Crystal & Space group & Theory & Hole mass (at 13° from b) [m_e] & Hole mass (at 2° from the normal to the bc plane) [m_e] & Hole mass (at 13° from the normal to the ab plane) [m_e] \\
\hline
BaSr$_{3}$Co$_{4}$O$_{12}$ & P1 & r2SCAN+U & 2.8 & 4.6 & 12 \\